[GGA-PBE] half-Heusler LiInSn: D_calc = 5.08 g/cm3, energy above the convex hull of competing phases = -1 meV/atom, cohesive energy = 2.59 eV/atom, total density of states (TDOS) at EF = 0.068 per eV per atom
[r²SCAN] SrNi3O6 (space group #10): energy of the lowest non-ferromagnetic order relative to the ferromagnetic state = -7 meV per magnetic atom